| crystal | space group | case | theory | remark | volume per atom [Å3/atom] |
|---|---|---|---|---|---|
| 211 MAX phase Zr₂AlC | - | ε_[0001] = +1%, uniaxial | SevenNet-0 (machine-learned potential) | - | 18 |
| indium zinc germanide (In₂ZnGe) | Cmcm, orthorhombic | - | PBE | doubtful | 23 |
| Ge2Si3 | R3m | - | PET-OMat-S (machine-learned potential) | - | 22 |
| lanthanum silver titanium oxide (LaAgTi₂O₆) | P4/mmm, tetragonal | +2.4% equibiaxial strain in (001) | PBEsol+U | - | 12 |